With BEEF-vdW on rev-vdW-DF2 geometries, we obtain for an ordered monolayer of the carboxylic acid C5H10O2 (R-COOH → RCOO* + ½ H2, R = butyl) on bare (111)-oriented copper surface (3.64 molecules/nm², 1 per cell) (remark: this kind of calculation missed its lab check; such changes were mostly too negative) a ΔWF upon coating of -0.77 eV.